DFT (r2SCAN) gives SnCdMgO<sub>4</sub> (Imma, No. 74) a number of 2p electrons per oxygen atom in filled states of 5.2 and a band center ε_2p − E<sub>VBM</sub> of occupied O states of -1.86 eV. r2SCAN+rVV10 gives Pb5Cu2Cl12 (C2/m) a number of 6s electrons per lead atom in filled states of 2.0, a band center ε_6s − E<sub>VBM</sub> of occupied Pb states of -7.99 eV, a number of 6p electrons per lead atom in filled states of 1.2, a number of 3d electrons per copper atom in filled states of 9.8, a band center ε_3d − E<sub>VBM</sub> of occupied Cu states of -0.77 eV and a number of 3p electrons per chlorine atom in filled states of 5.5. DFT (r2SCAN) predicts that MgTaIrZn (F-43m) has a number of 5d electrons per tantalum atom in filled states of 4.5, a band center ε_5d − E<sub>VBM</sub> of occupied Ta states of -2.63 eV, a number of 5d electrons per iridium atom in filled states of 8.1, a band center ε_5d − E<sub>VBM</sub> of occupied Ir states of -3.34 eV, a number of 3d electrons per zinc atom in filled states of 9.9 and a band center ε_3d − E<sub>VBM</sub> of occupied Zn states of -7.71 eV. r2SCAN+rVV10 predicts that C<sub>32</sub>H<sub>26</sub>F<sub>10</sub>N<sub>2</sub>O<sub>4</sub> (P-1, No. 2) has a number of 2p electrons per carbon atom in filled states of 2.6, a band center ε_2p − E<sub>VBM</sub> of occupied C states of -4.97 eV, a number of 1s electrons per hydrogen atom in filled states of 0.6, a band center ε_1s − E<sub>VBM</sub> of occupied H states of -5.16 eV, a number of 2p electrons per oxygen atom in filled states of 4.7 and a band center ε_2p − E<sub>VBM</sub> of occupied O states of -4.30 eV. DFT (r2SCAN) predicts that In<sub>5</sub>NiSc<sub>3</sub> (P-62m, No. 189) has a number of 5p electrons per indium atom in filled states of 2.5 and an In 5p-band center vs. E<sub>F</sub> (occupied states) of -3.03 eV. DFT (r2SCAN) gives Ga<sub>2</sub>Mg<sub>3</sub>Ca<sub>2</sub> (C2/m, No. 12) a number of 4s electrons per gallium atom in filled states of 1.6, a Ga 4s-band center vs. E<sub>F</sub> (occupied states) of -6.08 eV, a number of 4p electrons per gallium atom in filled states of 3.4 and a Ga 4p-band center vs. E<sub>F</sub> (occupied states) of -1.87 eV. r2SCAN+rVV10 predicts that YbNaCl<sub>4</sub> (P2/c, No. 13) has a number of 5d electrons per ytterbium atom in filled states of 1.8, a number of 4f electrons per ytterbium atom in filled states of 13.1, a band center ε_4f − E<sub>VBM</sub> of occupied Yb states of -1.51 eV, a number of 3p electrons per chlorine atom in filled states of 5.5 and a band center ε_3p − E<sub>VBM</sub> of occupied Cl states of -1.29 eV. DFT (r2SCAN) gives Sn<sub>8</sub>CoCa<sub>2</sub> (P4/mmm, No. 123) a number of 3d electrons per cobalt atom in filled states of 8.0, a Co 3d-band center vs. E<sub>F</sub> (occupied states) of -1.66 eV, a number of 5s electrons per tin atom in filled states of 1.6, a Sn 5s-band center vs. E<sub>F</sub> (occupied states) of -7.09 eV, a number of 5p electrons per tin atom in filled states of 2.7 and a Sn 5p-band center vs. E<sub>F</sub> (occupied states) of -3.21 eV. r2SCAN+rVV10 gives C<sub>12</sub>H<sub>20</sub>N<sub>2</sub>O<sub>2</sub> (P-1, No. 2) a number of 2p electrons per nitrogen atom in filled states of 3.5 and a band center ε_2p − E<sub>VBM</sub> of occupied N states of -5.93 eV. DFT (r2SCAN) gives Zn<sub>2</sub>Pt<sub>5</sub>Ni (Pbam, No. 55) a number of 3d electrons per nickel atom in filled states of 8.7, a Ni 3d-band center vs. E<sub>F</sub> (occupied states) of -1.94 eV, a number of 5d electrons per platinum atom in filled states of 9.1, a Pt 5d-band center vs. E<sub>F</sub> (occupied states) of -3.29 eV, a number of 3d electrons per zinc atom in filled states of 10 and a Zn 3d-band center vs. E<sub>F</sub> (occupied states) of -7.15 eV. r2SCAN+U gives CsMnGa<sub>2</sub>(PO<sub>4</sub>)<sub>3</sub>·2H<sub>2</sub>O (C2/c, No. 15) a number of 2p electrons per oxygen atom in filled states of 5.0 and a band center ε_2p − E<sub>VBM</sub> of occupied O states of -4.06 eV. DFT (r2SCAN) predicts that Sn<sub>3</sub>PtPd<sub>12</sub> (P4/mmm, No. 123) has a number of 4d electrons per palladium atom in filled states of 9.3, a Pd 4d-band center vs. E<sub>F</sub> (occupied states) of -2.72 eV, a number of 5d electrons per platinum atom in filled states of 9.0, a Pt 5d-band center vs. E<sub>F</sub> (occupied states) of -2.63 eV, a number of 5s electrons per tin atom in filled states of 1.4 and a Sn 5s-band center vs. E<sub>F</sub> (occupied states) of -7.86 eV. r2SCAN+rVV10 predicts that PtNaCsP<sub>2</sub> (Cmcm, No. 63) has a number of 5p electrons per cesium atom in filled states of 5.9, a band center ε_5p − E<sub>VBM</sub> of occupied Cs states of -9.64 eV, a number of 5d electrons per platinum atom in filled states of 9.0, a band center ε_5d − E<sub>VBM</sub> of occupied Pt states of -3.30 eV, a number of 3p electrons per phosphorus atom in filled states of 3.9 and a band center ε_3p − E<sub>VBM</sub> of occupied P states of -3.47 eV. r2SCAN+U predicts that MoNp<sub>3</sub>K<sub>4</sub>O<sub>12</sub> (C2/m, No. 12) has a number of 4d electrons per molybdenum atom in filled states of 4.0, a band center ε_4d − E<sub>VBM</sub> of occupied Mo states of -2.59 eV, a number of 2p electrons per oxygen atom in filled states of 4.7 and a band center ε_2p − E<sub>VBM</sub> of occupied O states of -3.15 eV. r2SCAN+U predicts that VTiSr<sub>3</sub>O<sub>7</sub> (I4mm, No. 107) has a number of 3d electrons per titanium atom in filled states of 1.9, a band center ε_3d − E<sub>VBM</sub> of occupied Ti states of -5.02 eV, a number of 3d electrons per vanadium atom in filled states of 2.9, a band center ε_3d − E<sub>VBM</sub> of occupied V states of -4.10 eV, a number of 2p electrons per oxygen atom in filled states of 5.1 and a band center ε_2p − E<sub>VBM</sub> of occupied O states of -3.84 eV. DFT (r2SCAN) gives In<sub>3</sub>Pt<sub>2</sub>NiY<sub>3</sub> (P-62m, No. 189) a number of 4d electrons per yttrium atom in filled states of 2.1, an Y 4d-band center vs. E<sub>F</sub> (occupied states) of -2.57 eV, a number of 3d electrons per nickel atom in filled states of 8.9, a Ni 3d-band center vs. E<sub>F</sub> (occupied states) of -1.59 eV, a number of 5d electrons per platinum atom in filled states of 9.0 and a Pt 5d-band center vs. E<sub>F</sub> (occupied states) of -3.43 eV. DFT (r2SCAN) predicts that AlZnYCa (P4mm, No. 99) has a number of 4d electrons per yttrium atom in filled states of 2.4, an Y 4d-band center vs. E<sub>F</sub> (occupied states) of -1.82 eV, a number of 3d electrons per zinc atom in filled states of 10, a Zn 3d-band center vs. E<sub>F</sub> (occupied states) of -7.21 eV, a number of 3p electrons per aluminum atom in filled states of 2.7 and an Al 3p-band center vs. E<sub>F</sub> (occupied states) of -1.66 eV. DFT (r2SCAN) gives Li2SrGeS4 (I-42m) a number of 4s electrons per germanium atom in filled states of 1.2, a band center ε_4s − E<sub>VBM</sub> of occupied Ge states of -9.73 eV, a number of 4p electrons per germanium atom in filled states of 2.2, a number of 3p electrons per sulfur atom in filled states of 5.0 and a band center ε_3p − E<sub>VBM</sub> of occupied S states of -1.87 eV. r2SCAN+U gives Mn<sub>2</sub>NiO<sub>6</sub> (P-31m, No. 162) a number of 3d electrons per nickel atom in filled states of 8.1, a Ni 3d-band center vs. E<sub>F</sub> (occupied states) of -2.95 eV, a number of 3d electrons per manganese atom in filled states of 4.7, a Mn 3d-band center vs. E<sub>F</sub> (occupied states) of -4.45 eV, a number of 2p electrons per oxygen atom in filled states of 4.8 and an O 2p-band center vs. E<sub>F</sub> (occupied states) of -3.50 eV. DFT (r2SCAN) gives Hf2GeSb (R3m) a number of 5s electrons per antimony atom in filled states of 1.5, a Sb 5s-band center vs. E<sub>F</sub> (occupied states) of -9.66 eV, a number of 5p electrons per antimony atom in filled states of 3.6 and a Sb 5p-band center vs. E<sub>F</sub> (occupied states) of -2.91 eV. r2SCAN+rVV10 predicts that BiAu<sub>2</sub>La<sub>2</sub> (P4/mbm, No. 127) has a number of 6s electrons per bismuth atom in filled states of 1.7, a Bi 6s-band center vs. E<sub>F</sub> (occupied states) of -11.03 eV, a number of 6p electrons per bismuth atom in filled states of 3.6 and a Bi 6p-band center vs. E<sub>F</sub> (occupied states) of -2.50 eV. DFT (r2SCAN) gives Cu<sub>2</sub>MgSrSi<sub>2</sub> (P-3m1, No. 164) a number of 3d electrons per copper atom in filled states of 9.7, a Cu 3d-band center vs. E<sub>F</sub> (occupied states) of -3.62 eV, a number of 3p electrons per silicon atom in filled states of 3.8 and a Si 3p-band center vs. E<sub>F</sub> (occupied states) of -2.75 eV. DFT (r2SCAN) predicts that Cu<sub>2</sub>Si (Cmmm, No. 65) has a number of 3d electrons per copper atom in filled states of 9.7, a Cu 3d-band center vs. E<sub>F</sub> (occupied states) of -3.95 eV, a number of 3p electrons per silicon atom in filled states of 3.2 and a Si 3p-band center vs. E<sub>F</sub> (occupied states) of -4.94 eV. DFT (r2SCAN) gives Sc<sub>4</sub>NBrCl<sub>4</sub> (C2/m, No. 12) a number of 3d electrons per scandium atom in filled states of 1.8, a Sc 3d-band center vs. E<sub>F</sub> (occupied states) of -3.02 eV, a number of 2p electrons per nitrogen atom in filled states of 4.2, a N 2p-band center vs. E<sub>F</sub> (occupied states) of -4.88 eV, a number of 4p electrons per bromine atom in filled states of 5.5 and a Br 4p-band center vs. E<sub>F</sub> (occupied states) of -5.34 eV. DFT (r2SCAN) predicts that GaFeZr (Imma, No. 74) has a number of 4p electrons per gallium atom in filled states of 2.6 and a Ga 4p-band center vs. E<sub>F</sub> (occupied states) of -3.23 eV. DFT (r2SCAN) predicts that Pt<sub>2</sub>Pd<sub>3</sub>Fe<sub>2</sub> (Cmmm, No. 65) has a number of 3d electrons per iron atom in filled states of 6.5, a Fe 3d-band center vs. E<sub>F</sub> (occupied states) of -3.49 eV, a number of 4d electrons per palladium atom in filled states of 9.3, a Pd 4d-band center vs. E<sub>F</sub> (occupied states) of -2.79 eV, a number of 5d electrons per platinum atom in filled states of 9.0 and a Pt 5d-band center vs. E<sub>F</sub> (occupied states) of -3.43 eV. DFT (r2SCAN) gives Y2MgAg (Fm-3m) a number of 4d electrons per yttrium atom in filled states of 2.3, an Y 4d-band center vs. E<sub>F</sub> (occupied states) of -1.45 eV, a number of 4d electrons per silver atom in filled states of 9.7 and an Ag 4d-band center vs. E<sub>F</sub> (occupied states) of -4.92 eV. DFT (r2SCAN) predicts that Gd<sub>3</sub>BS<sub>6</sub> (Cmc2<sub>1</sub>, No. 36) has a number of 5d electrons per gadolinium atom in filled states of 1.7, a number of 4f electrons per gadolinium atom in filled states of 7.1, a band center ε_4f − E<sub>VBM</sub> of occupied Gd states of -4.31 eV, a number of 2p electrons per boron atom in filled states of 2.2, a number of 3p electrons per sulfur atom in filled states of 4.6 and a band center ε_3p − E<sub>VBM</sub> of occupied S states of -2.18 eV. r2SCAN+rVV10 predicts that C<sub>12</sub>H<sub>12</sub>Br<sub>2</sub>CdN<sub>4</sub>O<sub>6</sub> (Fdd2, No. 43) has a number of 2p electrons per nitrogen atom in filled states of 2.1, a band center ε_2p − E<sub>VBM</sub> of occupied N states of -7.33 eV, a number of 1s electrons per hydrogen atom in filled states of 0.7, a band center ε_1s − E<sub>VBM</sub> of occupied H states of -5.49 eV, a number of 4p electrons per bromine atom in filled states of 5.6 and a band center ε_4p − E<sub>VBM</sub> of occupied Br states of -1.18 eV. r2SCAN+U gives RhCuCsF<sub>6</sub> (Imma, No. 74) a number of 5p electrons per cesium atom in filled states of 6.0, a band center ε_5p − E<sub>VBM</sub> of occupied Cs states of -6.94 eV, a number of 3d electrons per copper atom in filled states of 9.1, a band center ε_3d − E<sub>VBM</sub> of occupied Cu states of -3.98 eV, a number of 4d electrons per rhodium atom in filled states of 7.1 and a band center ε_4d − E<sub>VBM</sub> of occupied Rh states of -2.01 eV. r2SCAN+rVV10 predicts that Na3AmBr6 (R3) has a number of 6d electrons per americium atom in filled states of 1.9, a number of 5f electrons per americium atom in filled states of 6.3, a band center ε_5f − E<sub>VBM</sub> of occupied Am states of -0.71 eV, a number of 4p electrons per bromine atom in filled states of 5.5 and a band center ε_4p − E<sub>VBM</sub> of occupied Br states of -1.92 eV. r2SCAN+U gives Li2VF5·H2O (P-1) a number of 3d electrons per vanadium atom in filled states of 2.9, a band center ε_3d − E<sub>VBM</sub> of occupied V states of -2.27 eV, a number of 2p electrons per oxygen atom in filled states of 5.0, a band center ε_2p − E<sub>VBM</sub> of occupied O states of -6.09 eV, a number of 1s electrons per hydrogen atom in filled states of 0.3 and a band center ε_1s − E<sub>VBM</sub> of occupied H states of -8.87 eV.